GGA-PBEsol gives SnGe4S5 in C2/m a volume of 20 Å³/atom. GGA-PBEsol predicts that BaGeO6Os in No. 149 has a volume of 14 Å³/atom. PET-MAD-S 1.6 (machine-learned potential) predicts that cubic F6K3Sc has a volume of 18 Å³/atom. MACE-MPA-0 (machine-learned potential) gives CLaNbSi2V in No. 123 (at 15 GPa) a volume of 15 Å³/atom.